cadmium cobalt manganese oxide CdCo$_3$Mn$_4$O$_{12}$ (Im-3, no. 204) by PBE+U → total magnetic moment per atom 1.05 μB per atom
WMoS$_2$Se$_2$ (P3m1, no. 156) by LDA (remark: doubtful: it includes the strain energy of another functional's geometry) → formation energy from the elements -0.85 eV/atom